Simulation summary

compound, case, theory, remark, result
gas-phase reaction CaEt2 → CaHEt + C2H4, -, ωB97M-V//PBE0-D3(BJ), not checked against measurements, reaction enthalpy at 298 K 84.3 kJ/mol; Gibbs energy of reaction at 298 K and 1 bar 42 kJ/mol; Gibbs energy of reaction at 500 K and 1 bar 10 kJ/mol; Gibbs energy of reaction at 700 K and 1 bar -22 kJ/mol
gas-phase reaction SiMe3(OEt) + H2O → SiMe3(OH) + EtOH, -, CCSD(T)//PBE0-D3(BJ), not checked against measurements, reaction enthalpy at 298 K 7.1 kJ/mol
the gas-phase ligand exchange Cu(Me-amd) + Si2H6 → CuH + CH3NC(CH3)N(CH3)SiH2SiH3, "Me-amd: N,N'-dimethylacetamidinate", CCSD(T)//ωB97X-D3(BJ), not checked against measurements, reaction enthalpy at 298 K 2.6 kJ/mol
gas-phase reaction Zn(C2H5)Cl → ZnHCl + C2H4, -, CCSD(T)//PBE0-D3(BJ), not checked against measurements, reaction enthalpy at 298 K 113.3 kJ/mol
the gas-phase reaction GaCl2(OiPr) → GaHCl2 + Me2CO, -, r²SCAN-D4//PBE0-D3(BJ), not checked against measurements, reaction enthalpy at 298 K 92.2 kJ/mol
gas-phase reaction Sc(OtBu)3 → Sc(OH)(OtBu)2 + Me2C=CH2, -, ωB97M-V//PBE0-D3(BJ), not checked against measurements, reaction enthalpy at 298 K 67.3 kJ/mol; Gibbs energy of reaction at 298 K and 1 bar 15 kJ/mol; Gibbs energy of reaction at 500 K and 1 bar -23 kJ/mol; Gibbs energy of reaction at 700 K and 1 bar -61 kJ/mol
gas-phase reaction MoOCl4 + SiH(OSiH3)3 → MoO(Si(OSiH3)3)Cl3 + HCl, second reactant: a molecular model of a hydride; surface modeled: silica, r²SCAN-D4//ωB97X-D3(BJ), "not checked against measurements; a species has a lower, rearranged form", reaction enthalpy at 298 K 50.9 kJ/mol
gas-phase reaction ZrCl3(OiPr) → ZrCl3(OH) + propene, -, PBE0-D3(BJ), not checked against measurements, reaction enthalpy at 298 K 90.1 kJ/mol; reaction entropy at 298 K and 1 bar 167 J/(mol K)
gas-phase reaction cyclo[C(CH2CH3)CH2CH2CH2CH] → cyclo[C(CH2CH3)CHCH2CHCH] + H2, -, CCSD(T)//PBE0-D3(BJ), not checked against measurements, reaction enthalpy at 298 K 102.1 kJ/mol
gas-phase reaction Al(C2H5)2(dmap) → Al(C2H5)2 + dmap, dmap: 1-dimethylamino-2-propoxide, PBE0-D3(BJ), not checked against measurements, reaction enthalpy at 298 K 541.3 kJ/mol; reaction entropy at 298 K and 1 bar 233 J/(mol K)
formation of SiCl2FSiF3 from SiF4 and SiCl2 via gas-phase insertion, -, r²SCAN-D4//ωB97X-D3(BJ), -, reaction enthalpy at 298 K -127.1 kJ/mol
gas-phase reaction Mo(OEt)6 → MoH(OEt)5 + MeCHO, -, r²SCAN-D4//PBE0-D3(BJ), not checked against measurements, reaction enthalpy at 298 K 162.8 kJ/mol
gas-phase reaction MoI4 + NH3 → MoI3(NH2) + HI, -, ωB97M(2)//PBE0-D3(BJ), not checked against measurements, reaction enthalpy at 298 K 69.4 kJ/mol
gas-phase abstraction Pt(MeCp)(CH3)3 + CH3 → Pt(MeCp)(CH2)(CH3)2 + CH4, -, PBE0-D3(BJ)//ωB97X-D3(BJ), the same calculation in ωB97M-V missed its lab check on transition metals' reaction enthalpies, reaction enthalpy at 298 K -24.2 kJ/mol
the gas-phase reaction SiH3(nBu) → SiH4 + C4H8, C4H8: 1-butene, r²SCAN-D4//PBE0-D3(BJ), not checked against measurements, reaction enthalpy at 298 K 116.9 kJ/mol
gas-phase reaction W(C6H6)2 → W(cyclo[CCHCHCHCHCH])(C6H6) + H, -, optB88-vdW//PBE0-D3(BJ), not checked against measurements, reaction enthalpy at 298 K 389.7 kJ/mol
gas-phase abstraction Rh(Me-amd)(CO)2 + OH → Rh(CH3NC(CH2)NCH3)(CO)2 + H2O, "Me-amd: N,N'-dimethylacetamidinate", PBE0-D3(BJ)//ωB97X-D3(BJ), the same calculation in ωB97M-V missed its lab check on transition metals' reaction enthalpies, reaction enthalpy at 298 K -90.5 kJ/mol
the gas-phase ligand exchange MoO2Br2 + SiH2I2 → MoO2BrI + SiH2BrI, -, ωB97M-V//ωB97X-D3(BJ), not checked against measurements, reaction enthalpy at 298 K -5.3 kJ/mol; Gibbs energy of reaction at 100 °C and 1 bar -9.6 kJ/mol; Gibbs energy of reaction at 200 °C and 1 bar -10.7 kJ/mol; Gibbs energy of reaction at 300 °C and 1 bar -11.9 kJ/mol; Gibbs energy of reaction at 400 °C and 1 bar -13.0 kJ/mol
gas-phase reaction MoOF4 + Si(NH2)4 → Mo(NHSi(NH2)3)(OH)F4, second reactant: a molecular model of an amino group; surface modeled: silicon nitride, PW6B95-D3(BJ)//ωB97X-D3(BJ) (ωB97X-V for some structures), "not checked against measurements; a species has a lower, rearranged form", reaction enthalpy at 298 K 28.0 kJ/mol
gas-phase reaction Si(CH3)3(OCH3) + Si(OH)(OSiH3)3 → Si(OH)(CH3)3 + Si(OCH3)(OSiH3)3, second reactant: a molecular model of a lone silanol; surface modeled: silica, r²SCAN-D4//ωB97X-D3(BJ), not checked against measurements, reaction enthalpy at 298 K -1.2 kJ/mol
gas-phase oxidative addition Ru(C2H5)Cp(CO) + NH3 → RuH(C2H5)(NH2)Cp(CO), -, r²SCAN-D4//ωB97X-D3(BJ), the same calculation in ωB97M-V missed its lab check on transition metals' reaction enthalpies, reaction enthalpy at 298 K 52.9 kJ/mol
gas-phase ligand-exchange reaction Ga(CH3)3 + Zn(C2H5)2 → Ga(C2H5)(CH3)2 + Zn(C2H5)(CH3), -, PW6B95-D3(BJ)//ωB97X-D3(BJ), not checked against measurements, reaction enthalpy at 298 K -5.8 kJ/mol
gas-phase formation of SiH3SiF3 and HF from SiF4 and SiH4 by silylation, -, PW6B95-D3(BJ)//ωB97X-D3(BJ), not checked against measurements, reaction enthalpy at 298 K 151.3 kJ/mol
the gas-phase ligand exchange Pt(acac)2 + Al(CH3)3 → Pt(acac)(CH3) + Al(acac)(CH3)2, acac: acetylacetonate, ωB97M-V//ωB97X-D3(BJ), not checked against measurements, reaction enthalpy at 298 K -52.9 kJ/mol; Gibbs energy of reaction at 100 °C and 1 bar -64.5 kJ/mol; Gibbs energy of reaction at 200 °C and 1 bar -68.2 kJ/mol; Gibbs energy of reaction at 300 °C and 1 bar -72.1 kJ/mol; Gibbs energy of reaction at 400 °C and 1 bar -76.0 kJ/mol